| Crystal | Case | Functional | Remark | Reaction threshold energy from thermochemistry at 0 K [eV] |
|---|---|---|---|---|
| gas-phase dissociative electron attachment e⁻ + Si(SiMe3)Cl3 → Si(SiMe3)Cl2 + Cl⁻ | - | r2SCAN-D4//ωB97X-D3(BJ) | not checked against measurements | 0.94 |
| gas-phase dissociative ionization e⁻ + EtNH2 → NH2CH2CH2⁺ (rearranged) + H + 2 e⁻ | parent molecule: ethylamine | PBE0-D3(BJ)//ωB97X-D3(BJ) | - | 9.43 |
| the gas-phase dissociative electron attachment e⁻ + TaCl4(NEtMe) → TaCl4⁻ + NEtMe | - | ωB97M-V//ωB97X-D3(BJ) | not checked against measurements; a ground state's spin is unsure | 1.24 |
| Cl⁺ fragment ion production via e⁻ + NFCl$_2$ → NFCl + Cl⁺ + 2e⁻ in the gas phase | - | ωB97M-V//ωB97X-D3(BJ) | not checked against measurements | 14.50 |
| Cl⁻ production by DEA to gas-phase ReO$_2$Cl$_3$ with ReO$_2$Cl$_2$ as the neutral fragment | - | r2SCAN-D4//ωB97X-D3(BJ) | not checked against measurements | -1.37 |
| gas-phase ion-pair formation e⁻ + SeH(OtBu) → SeH⁻ + OtBu⁺ (rearranged) + e⁻ | - | ωB97M-V//ωB97X-D3(BJ) | not checked against measurements | 5.91 |
| gas-phase electron-impact dissociative ionization e + OsOCl$_4$ → OsOCl$_3$⁺ + Cl + 2e | - | ωB97M-V//ωB97X-D3(BJ) | not checked against measurements | 11.66 |
| Cl⁺ fragment ion production via e⁻ + RhCl(CO)$_3$ → Rh(CO)$_3$ + Cl⁺ + 2e⁻ in the gas phase | - | B2GP-PLYP-D3(BJ)//ωB97X-D3(BJ) | not checked against measurements | 16.48 |
| ion-pair process e⁻ + MoBr(CO)₄ → [MoBr(CO)₃]⁻ + [CO]⁺ + e⁻ (gas phase) | - | ωB97M-V//ωB97X-D3(BJ) | not checked against measurements | 11.94 |
| gas-phase electron-impact dissociative ionization e + GeH$_2$(CF$_3$) → GeH(CF$_3$)⁺ + H + 2e | - | ωB97M-V//ωB97X-D3(BJ) | not checked against measurements | 11.66 |
| gas-phase dissociative ionization e⁻ + ZnEt(NH2) → Zn(NH2) + C2H5⁺ + 2 e⁻ | - | CCSD(T)//ωB97X-D3(BJ) | not checked against measurements | 11.23 |
| the gas-phase dissociative ionization e⁻ + Co(O)H → CoO⁺ + H + 2 e⁻ | - | r2SCAN-D4//ωB97X-D3(BJ) | not checked against measurements | 11.19 |